DFT results

PBEsol predicts that rock salt ScAs has a density of states within about 0.4 eV of the Fermi level of 0.149 states/eV per atom. PBEsol predicts that the point defect Fe_Al (next to 4 Al and 10 Li) in Li5Al4 (P-3m1) (1 of 16 replaced) has a density of states within about 0.4 eV of the Fermi level of 0.271 states/eV per atom, a spin polarisation near the Fermi level of -20.00 %, a net spin moment of the cell of 1.949 μB and a largest spin moment on one atom of 1.996 μB. r2SCAN predicts that PdSeS (P213) has a density of states within about 0.4 eV of the Fermi level of 0.545 states/eV per atom. WC gives HfTiSi4 (F222) a density of states within about 0.4 eV of the Fermi level of 0.345 states/eV per atom. TPSS gives the point defect Sb_Li (q = 0) in LiSb (P4/mmm) (periodic cell with 32 atoms) (remark: doubtful) a density of states within about 0.4 eV of the Fermi level of 0.317 states/eV per atom. PBEsol predicts that MgCu2-type ScAl2 (remark: doubtful) has a density of states within about 0.4 eV of the Fermi level of 0.546 states/eV per atom. r2SCAN+D4 predicts that CuGaS2 (Pmn21) has a density of states within about 0.4 eV of the Fermi level of 0.026 states/eV per atom. vdW-DF-C09 gives the point defect Ag_Ti (site 3 of 3) in Ti3Ta3Al2C4 (P3m1) (with 16.7% silver) a density of states within about 0.4 eV of the Fermi level of 0.343 states/eV per atom. LDA gives TiTaAl2 (C2/m) a density of states within about 0.4 eV of the Fermi level of 0.606 states/eV per atom. LAK gives the point defect O_B in alpha-MoB2 (P6/mmm) (1 of 16 replaced) a density of states within about 0.4 eV of the Fermi level of 0.448 states/eV per atom. LDA predicts that MnCoPt3Ni3 (P-4m2) has a density of states within about 0.4 eV of the Fermi level of 1.353 states/eV per atom, a spin polarisation near the Fermi level of 42.18 % and a largest spin moment on one atom of 2.829 μB. r2SCAN predicts that the point defect Pt_Au in eta-AuSn4 (Ccce) (with 25% platinum) has a density of states within about 0.4 eV of the Fermi level of 0.374 states/eV per atom. PBEsol gives the point defect La_Y (20-fold site) in YCo4B (P6/mmm) (1 of 6 replaced) a density of states within about 0.4 eV of the Fermi level of 1.129 states/eV per atom, a spin polarisation near the Fermi level of -52.13 %, a net spin moment of the cell of 19.88 μB and a largest spin moment on one atom of 1.523 μB. r2SCAN gives the point defect Mn_Ti in TiNbCN (R3m) (1 of 7 replaced) a density of states within about 0.4 eV of the Fermi level of 0.354 states/eV per atom, a spin polarisation near the Fermi level of 8.17 %, a net spin moment of the cell of 2.82 μB and a largest spin moment on one atom of 2.569 μB. r2SCAN gives the point defect Bi_Ge in Si2CGe (P-4m2) (1 of 8 replaced) a density of states within about 0.4 eV of the Fermi level of 0.216 states/eV per atom. GFN1-xTB (tight binding) predicts that Ge3C (P-4m2) has a density of states within about 0.4 eV of the Fermi level of 0.086 states/eV per atom, a shear modulus (Hill average) of 46.55 GPa, a Young's modulus (Hill average) of 120.1 GPa, an energy of mixing from Ge and C in the Fd-3m structure of 783.1 meV/atom, a Poisson's ratio (Hill average) of 0.290 and a longitudinal speed of sound in a polycrystal of 5.495 km/s. PBE gives rock-salt SnAs (Fm-3m) a density of states within about 0.4 eV of the Fermi level of 0.376 states/eV per atom. r2SCAN predicts that a neutral O interstitial in HfZrH4 (Imma) (24-atom cell) has a density of states within about 0.4 eV of the Fermi level of 0.225 states/eV per atom. LDA predicts that ordered Sn0.5Ge0.25Si0.25 (P3m1) has a density of states within about 0.4 eV of the Fermi level of 0.261 states/eV per atom. PBEsol predicts that the point defect Al_Si in TiTaSi2 (Immm) (biaxially strained by +1% in the ordered crystal's own (010) plane, 1 out of 16) has a density of states within about 0.4 eV of the Fermi level of 0.526 states/eV per atom. PBEsol gives the point defect Ni_Co in YCo2Ge2 (I4/mmm) (1 of 10 replaced) a density of states within about 0.4 eV of the Fermi level of 0.742 states/eV per atom, a spin polarisation near the Fermi level of 2.17 %, a net spin moment of the cell of 0.666 μB and a largest spin moment on one atom of 0.104 μB. SCAN predicts that the point defect Bi_Ge (site 2 of 7) in Ge7C (P3m1) (with 14.3% bismuth) has a density of states within about 0.4 eV of the Fermi level of 0.260 states/eV per atom. PBEsol predicts that the point defect V_C (q = 0) in TiC (R-3m) (biaxially strained by +3% in the (111) plane, cell of 32 atoms) has a density of states within about 0.4 eV of the Fermi level of 0.246 states/eV per atom. rev-vdW-DF2 gives a neutral Ni vacancy in 1T-NiTe2 (P-3m1) (27-atom cell) a density of states within about 0.4 eV of the Fermi level of 0.573 states/eV per atom. revPBE+SOC predicts that Au3AgCu2Sn2 (Pm) has a density of states within about 0.4 eV of the Fermi level of 0.296 states/eV per atom. PBEsol gives the point defect Ge_Sb in Au5Sb (R32) (1 of 4 replaced) (remark: doubtful) a density of states within about 0.4 eV of the Fermi level of 0.300 states/eV per atom. optB88-vdW gives the point defect V_Nb (q = 0) in NbWS4 (P-6m2) (periodic cell with 24 atoms) a density of states within about 0.4 eV of the Fermi level of 0.276 states/eV per atom. PBEsol gives Fe5Co2 (Fmmm) a density of states within about 0.4 eV of the Fermi level of 0.955 states/eV per atom, a spin polarisation near the Fermi level of -24.07 % and a largest spin moment on one atom of 2.615 μB. rSCAN predicts that the point defect C_N in ordered Hf0.5Zr0.5N (P-6m2) (with 25% carbon) has a density of states within about 0.4 eV of the Fermi level of 0.243 states/eV per atom. PBE+rVV10L predicts that HfZr4C2N3 (Cm) has a density of states within about 0.4 eV of the Fermi level of 0.259 states/eV per atom. LDA gives pyrite PdSe2 a density of states within about 0.4 eV of the Fermi level of 0.551 states/eV per atom. PBEsol gives La2CeIr9 (R3m) (remark: doubtful: the average over energy may be far from the value at the Fermi level itself, and can even change the other way) a density of states within about 0.4 eV of the Fermi level of 1.147 states/eV per atom.